Within HSE06 on r²SCAN geometries, an In atom (bonded to 5 O; to 4 O without the defect; 2.39 Å from the defect) at interstitial H (charge -1; as a hydroxyl; nearest metals Ga at 2.4 Å, In at 2.4 Å, Zn at 2.4 Å, In at 2.7 Å and Ga at 3.4 Å) in amorphous InGaZnO₄ quenched at 3 K/ps (remark: such values missed their lab check, which had only other elements; a learned potential made the glass; metals trap two of the electrons, and in HSE06 such forms are almost never as stable as charge +1; includes a lasting rearrangement of the glass) is found to have a nuclear quadrupole interaction constant C_Q(¹¹⁵In) of -168 MHz.